With DFT-PBEsol, we obtain for Cu2Al2S2TeSe (space group Pm, No. 6) a heat of formation of -0.56 eV/atom.
With DFT-r2SCAN, we obtain for the Cd2HgTe3(010) surface (space group Pmn21, No. 31) (13.8 Å thick film) an electron affinity χ of 4.04 eV.
Calculations on a neutral copper interstitial defect (Cu_i) in Gd6BiO12 (space group R-3, No. 148) (simulation box of 38 atoms) with DFT-HSE06 (remark: doubtful) yield a total magnetization of the cell of 83 μB and a largest single-site spin moment (m_max) of 6.843 μB.
Calculations on a neutral calcium-site vacancy (V_Ca) (site 1 of 2) in Ca2SnBiO6 (space group R3, No. 146) (simulation box of 30 atoms) with DFT-r2SCAN yield a DOS near EF (about ±0.4 eV) of 0.101 states/eV per atom.
Calculations on lead on the indium site (Pb_In) (6-fold site) in MgSnIn4S8 (space group R3m, No. 160) (1/8 substitution) with DFT-HSE06 (remark: doubtful: it includes the strain energy of another functional's geometry) yield a substitution energy of 0.66 eV.
With DFT-r2SCAN, we obtain for aluminum on the indium site (Al_In) in Ag2In2S3Se (space group C2, No. 5) (1/12 substitution) a lattice parameter a of 12.81 Å, a b of 5.902 Å, a unit-cell parameter c of 5.983 Å, an average distance from the dopant site to its 4 nearest neighbors of 2.306 Å and a relative change in volume per atom of -1.217 %.
With DFT-r2SCAN, we obtain for a neutral barium-on-indium antisite defect (Ba_In) (site 3 of 3) in BaAg6In6 (space group C2/m, No. 12) (simulation box of 26 atoms) a DOS near EF (about ±0.4 eV) of 0.336 states/eV per atom.
Calculations on the (11-20) surface of Ir7Rh2 (space group P-31m) (7.0 Å film) with DFT-PBEsol yield a surface energy per unit area of 3.16 J/m².
Calculations on the La4YSn3(100) surface (space group I4/mcm, No. 140) (12.4 Å thick film) with WC yield a DOS near EF (about ±0.2 eV) of 1.117 states/eV per atom.
Calculations on FrNa2SbS4 (space group I-42m, No. 121) with DFT-HSE06 yield a lattice parameter a of 7.369 Å, a unit-cell parameter c of 9.184 Å, a crystal density of 3.456 g/cc, a mean nearest-neighbour distance of 2.621 Å and a shortest interatomic contact of 2.337 Å.
With DFT-r2SCAN, we obtain for the Fe3B4(010) surface (space group Immm, No. 71) (4.4 Å thick film) a magnetic moment of 0.77 μ_B/atom.
Calculations on the (010) surface of SrSbS2I (space group P21/m) (13.1 Å film) with DFT-r2SCAN yield a theoretical band gap of 2.12 eV.